Within DFT (PBEsol), Hf2SnSiO8 (#65) is found to have a theoretical energy gap of 1.78 eV.

Within DFT (PBEsol), In3ScN4 (#7) is found to have a theoretical min. direct gap of 0.854 eV.